| compound | space group | case | functional | remark | result |
|---|---|---|---|---|---|
| Y31NbAg32 | Im-3m | - | r2SCAN meta-GGA | - | shear modulus 29 GPa; Young's modulus of elasticity 76 GPa |
| Zr2V2C3 | C2/m | dilute N impurity | DFT (PBEsol) | - | enthalpy of solution of N substituting for C -3.32 eV; solution energy of N on the C site at saturation 0.19 eV; ΔV per N-for-C substitution -1.6 Å3 |
| La3HgN | C2/m | - | r2SCAN meta-GGA | - | V/N 26.6 Å3/atom |
| AgZnAl2 | R3m | partner: Al(111), face: (1 0 4) | r2SCAN meta-GGA | - | W_adh with Al(111) (DFT, r²SCAN) 1.63 J/m²; wetting ratio with the aluminum (111) surface calculated using the r²SCAN meta-GGA 0.86 |
| Zr2CoCuSn2 | I-42d | - | r2SCAN meta-GGA | - | theoretical density 7.76 g/cc; decomposition energy (negative if stable) -81 meV atom⁻¹; atomization energy per atom 4.95 eV per atom |
| Zr5InPb3 | P63/mcm | (10-10) surface | r2SCAN meta-GGA | - | ΔE_ads of undissociated NH3 at the r²SCAN level -1.02 eV |
| BiCu8Mg4Ge4Te15 | Cm | - | HSEsol | - | V/N 27.8 Å3/atom |
| TbSe2 | P4/nmm | (001) surface | RPBE | - | ΔE_C (RPBE) 5.25 eV |
| NaCN2H | Pbcm | - | the study of doping limits (r2SCAN, against HSE06's band edges) | - | p-type Fermi-level pinning energy above the valence-band maximum 1.66 eV |
| KNdCdTe3 | Cmcm | (010)-oriented surface | r2SCAN+rVV10 | 4f levels left out | electron affinity (semilocal DFT) 2.22 eV; semi-local DFT ionization potential (IP) 3.75 eV |
| Ag4Hg3Sn2Se9 | P1 | (10-1)-oriented surface | r2SCAN meta-GGA | - | γ_surf 0.20 J/m² |
| AlMo4Se8 | F-43m | - | HSE06 hybrid DFT | - | theoretical direct gap Eg^dir 0.90 eV |
| Sc5AsTe5 | C2/m | - | r2SCAN+rVV10 | - | theoretical density 5.42 g/cc; decomposition energy (negative if stable) 45 meV atom⁻¹; atomization energy per atom 4.76 eV per atom; DOS(EF) 0.43 per eV per atom |
| MgTa2N4 | Cmcm | neutral Ta-site vacancy (V_Ta) | r2SCAN meta-GGA | - | ΔM_tot per vacancy 0.00 μB |
| Pt2InSb | P-6m2 | - | r2SCAN+rVV10 | - | bulk modulus B0 148 GPa |
| CuAl5Se8 | F-43m | - | HSE06 hybrid DFT | - | theoretical direct gap Eg^dir 1.67 eV |
| CdGaSbTe | R3m | - | r2SCAN+rVV10 | - | equilibrium morphology flatness 1; ⟨γ⟩_Wulff 0.48 J/m² |
| MgAs2O4 | P42/mbc | - | r2SCAN meta-GGA | - | shear modulus 31 GPa; Young's modulus of elasticity 81 GPa |
| ordered AlSb0.25As0.75 | P-43m | - | DD-r2SCANH with spin-orbit coupling | - | offset of the lowest direct gap above the band gap computed with DD-r²SCANH 0.00 eV |
| FeCoB | Fmmm | (113)-oriented surface, slab: large | r2SCAN meta-GGA | - | energy of fluorine adsorption with the regularized-restored SCAN (r²SCAN) functional -0.931 eV |
| Nb2CuSi2 | P4/mbm | - | r2SCAN meta-GGA | - | shear modulus 89 GPa; Young's modulus of elasticity 231 GPa |
| antifluorite Rb2Te | Fm-3m | - | r2SCAN meta-GGA | - | enthalpy of formation -1.21 eV per atom |
| thenardite-type Cd2SiO4 | - | - | DD-RSH-CAM with spin-orbit coupling | - | theoretical bandgap 4.66 eV |
| Dy4Se3 | R-3m | - | r2SCAN+rVV10 | - | shear modulus 38 GPa; Young's modulus of elasticity 97 GPa |
| Sc10Bi3Te3 | P-62m | - | r2SCAN+rVV10 | - | enthalpy of formation -0.83 eV per atom |
| CaAcAl | P63/mmc | (10-10)-oriented surface | r2SCAN meta-GGA | - | vacuum work function 2.48 eV |
| CsPd2Te3 | P-3m1 | - | r2SCAN meta-GGA | - | V/N 34.5 Å3/atom |
| Zr5Fe4As4 | R3m | - | r2SCAN meta-GGA | - | shear modulus 57 GPa; Young's modulus of elasticity 146 GPa |
| Mg7Zn4SnO12 | P3m1 | (11-20)-oriented surface | r2SCAN meta-GGA | - | γ_surf 1.12 J/m² |
| ZrTi2N4 | Cmcm | (001)-oriented surface | r2SCAN meta-GGA | - | γ_surf 1.67 J/m² |
| ordered Zr0.5Ti1.5C | P-3m1 | - | r2SCAN meta-GGA | - | V/N 14.4 Å3/atom |
| RbCuHfTe3 | Cmcm | - | HSE06 hybrid DFT | - | theoretical bandgap 0.32 eV |